Simulation summary

harmonic transition-state theory on optB88-vdW//rev-vdW-DF2 predicts that cyclo[C(C(C)(CH<sub>3</sub>))CCC(CH<sub>2</sub>)CHCH](ads) + O(ads) → cyclo[C(C(C)(CH<sub>3</sub>))CCC(CH)CHCH](ads) + OH(ads) on Ru(0001) (remark: the same calculation in rev-vdW-DF2 missed its lab check on barriers) has a log10 of the forward rate constant in s⁻¹ (200 °C, per site at unit coverages) of -2.8, a log10 of the forward rate constant in s⁻¹ (300 °C, per site at unit coverages) of 0.0, a log10 of the forward rate constant in s⁻¹ (400 °C, per site at unit coverages) of 2.0 and a log10 of the backward rate constant in s⁻¹ (300 °C, per site at unit coverages) of 9.4.